First-principles data

Q: What does AM05 give for Nb3Mo3Pt2 [R32] (remark: doubtful: it includes the strain energy of another functional's geometry)?
A: The formation energy per atom is -0.26 eV atom⁻¹.

Q: What does r2SCAN meta-GGA give for the Ta-Mn-Ru compound Ta₃MnRu₂ [P4/mmm]?
A: The formation energy per atom is -0.29 eV atom⁻¹.

Task: estimate the DFT-LDA result for the Fe-Ir-Rh compound Fe₂IrRh₆ [C2/m] (remark: doubtful: it includes the strain energy of another functional's geometry).
Answer: formation energy per atom 0.03 eV atom⁻¹

Q: What does r2SCAN+D3(BJ) give for BiSbTe₃ [R3m]?
A: The formation energy per atom is -0.20 eV atom⁻¹.

Task: estimate the PET-MAD-S 1.6 (machine-learned potential) result for the Zr-Mo-Rh compound Zr₂MoRh [Fm3̄m].
Answer: formation energy per atom -0.47 eV atom⁻¹

Task: estimate the PET-OMat-S (machine-learned potential) result for zinc nitride (ZnN₆) [C2].
Answer: formation energy per atom 0.29 eV atom⁻¹
Experimentally, ZnN6 (phase not stated) has a formation enthalpy of 52 kcal/mol (298.15 K).

Task: estimate the HSE06 hybrid DFT result for the Zr-Nb-Ag compound Zr₂NbAg [P4/mmm] (remark: doubtful: it includes the strain energy of another functional's geometry).
Answer: formation energy per atom 0.01 eV atom⁻¹

Q: What does DFT (PBEsol) give for Co5Ga4Al [P4/mmm]?
A: The formation energy per atom is -0.39 eV atom⁻¹.

Q: What does r2SCAN meta-GGA give for NaLi₃C₂O₆ [P3̄m1]?
A: The formation energy per atom is -1.84 eV atom⁻¹.

Task: estimate the HSE06 hybrid DFT result for In₂Ga₂STe₅ [Cm].
Answer: formation energy per atom -0.44 eV atom⁻¹

Q: What does PET-OMat-S+D3(BJ) (machine-learned potential) give for In₅AsSb₄ [Imm2]?
A: The formation energy per atom is -0.05 eV atom⁻¹.

Task: estimate the r2SCAN meta-GGA result for yttrium scandium antimonide (YSc₂Sb₃) [I4/mmm].
Answer: formation energy per atom -1.20 eV atom⁻¹

Task: estimate the r2SCAN+D3(BJ) result for palladium fluoride (PdF₅) [C2/c] (remark: doubtful: it includes the strain energy of another functional's geometry).
Answer: formation energy per atom -1.08 eV atom⁻¹

Q: What does SOGGA give for K2MgSnTe4 [I-42m]?
A: The formation energy per atom is -0.69 eV atom⁻¹.

Q: What does PET-OMat-S+D3(BJ) (machine-learned potential) give for Al₃Ga₃N₂P₃As [Cm]?
A: The formation energy per atom is -0.47 eV atom⁻¹.

Task: estimate the r2SCAN+rVV10 result for the Mg-Sc-Sn compound MgSc₂Sn₂ [P4/mbm].
Answer: formation energy per atom -0.59 eV atom⁻¹